DFT (LDA) run on In₄P₂AsSb [P3m1], -2% biaxial strain in the (0001) plane finished: V/N = 26.9 A^3/atom
DFT (LDA) run on ordered Sc₀.₅Ga₀.₅N [P1] (remark: doubtful: it includes the strain energy of another functional's geometry) finished: heat of formation = -1.28 eV atom⁻¹
HSE03 run on lutetium orthotantalate [P2/c] finished: calculated VBM–CBM gap = 5.81 eV
SCAN run on Zr₃Hf₂AlC₂ [P3m1] finished: V/N = 17.5 A^3/atom
DFT-r2SCAN run on Mg₂CdZn₂Se₅ [I4̄m2] finished: directional harmonic mean hole mass ⟨1/mh*⟩⁻¹ = 0.449 m₀
SevenNet-l3i5 (machine-learned potential) run on BaSrPtZn [R3m] finished: V/N = 37.3 A^3/atom
DFT-HSE06 run on Ba₂LaAu [P4/mmm] finished: B0 = 21 GPa
PET-OMAD-S (machine-learned potential) run on CuSnBi [F4̄3m], at 4.5 GPa finished: V/N = 22.3 A^3/atom
RPA@r2SCAN run on BaSrGa₂Si₂ [Pmm2] finished: mixing enthalpy with respect to P6̄m2 SrGaSi and P6̄m2 BaGaSi = 9.030 meV/atom
DFT-HSE06 run on HfCu₃Se₃S [R3m] finished: calculated VBM–CBM gap = 0.00 eV
WC run on LuAgOS [Cmme] finished: directional harmonic mean hole mass ⟨1/mh*⟩⁻¹ = 0.452 m₀
DFT-HSE06 run on SrAuZn2Sn [I4mm] finished: N(E) within ~0.2 eV of EF = 0.280 states/eV per atom